Task: estimate the PBEsol result for Au_Ag⁰ in MnAu9Ag2 (P4/mmm, no. 123) (24-atom host supercell, chemical potentials taken from the elemental phases) (remark: not the ground state).
Answer: ΔEf 0.2 eV

Q: What does HSE06 give for Cd3Zn2SeTe4 (R3m)?
A: The calculated Eg is 1.3 eV.

Task: estimate the HSE06 result for the (110) surface plane of Pd2Ag2Al (I4/mmm, no. 139) (thickness t = 4.1 Å) (remark: doubtful: it includes the strain energy of another functional's geometry).
Answer: γ_surf 1.2 J/m^2

Measurements on undoped ZnSnP2 (I-42d) find a band gap of 1.45 eV (298 K).
Q: What does HSE06 give for Na_Sn in chalcopyrite zinc tin phosphide (1 out of 8)?
A: The calculated width of the largest electronic gap close to EF is 1.342 eV and the calculated energy of the lowest unoccupied state relative to the highest occupied state is 0.000 eV.

Q: What does HSE06 give for the (010) surface plane of HfCo6Zn5 (Cmmm, no. 65) (thickness t = 18.2 Å) (remark: doubtful: the cells may be in different spin or electronic states, so their differences needn't come from the stated change)?
A: The N(E) within ~0.2 eV of EF is 0.435 states/eV per atom.

Task: estimate the r2SCAN result for S substituting for O (next to 1 Ir) in Ba2IrO4 (I4/mmm) (1 in 20).
Answer: N(E) within ~0.4 eV of EF 0.475 states/eV per atom

Task: estimate the PBEsol result for La4Ir2Rh (C2/m).
Answer: softest optical mode frequency at q = 0 (negative if unstable) 51.14 cm⁻¹

Task: estimate the PET-MAD-S 1.6+D3(BJ) (machine-learned potential) result for Ba2AuP (Fm-3m, no. 225).
Answer: cell volume per atom 30 Å³/atom

Q: What does r2SCAN give for LaMnSbO6 (P312)?
A: The calculated width of the largest electronic gap close to EF is 2.593 eV and the calculated energy of the lowest unoccupied state relative to the highest occupied state is 2.593 eV.

Task: estimate the WC result for Ca2Pd9Bi (P4/mmm, no. 123).
Answer: N(E) within ~0.4 eV of EF 0.666 states/eV per atom

Q: What does r2SCAN give for Co5NiCu10 (Amm2, no. 38)?
A: The Co–neighbour distance averaged over the 12 closest atoms is 2.521 Å.

Task: estimate the EV93 result for Ta_Zn (site 3 of 3) in 6H-zinc sulphide (1 out of 18) (remark: doubtful: the moment doesn't fit the electron count, so bands are partly filled on this k-mesh).
Answer: total magnetic moment per cell 1.517 μ_B and highest spin magnetic moment among all atomic sites 0.911 μ_B

Task: estimate the PBEsol result for SrBiF5 (C2/c).
Answer: CBM effective mass 1.30 m₀

Q: What does SevenNet-l3i5 (machine-learned potential) give for ordered Zr0.25Ti0.75Pd3 (P-3m1, no. 164)?
A: The shear modulus (VRH average) is 50.90 GPa, the Young's modulus (Voigt–Reuss–Hill average) is 139.3 GPa, the maximum zone-centre phonon frequency ω_max of the modelled cell is 236.3 cm⁻¹, the energy relative to the composition-weighted average of TiPd3 and ZrPd3 in their P63/mmc forms is 8.720 meV per atom, the Poisson's ratio (Hill) is 0.368 and the longitudinal acoustic velocity (polycrystalline average) is 4.913 km s⁻¹.

Task: estimate the HSE06 result for the (110) surface plane of fergusonite lanthanum niobate (thickness t = 9.8 Å).
Answer: electron affinity 0.9 eV

Q: What does HSE12 give for In5As2Sb3 (Cm)?
A: The CBM effective mass is 0.02 m₀.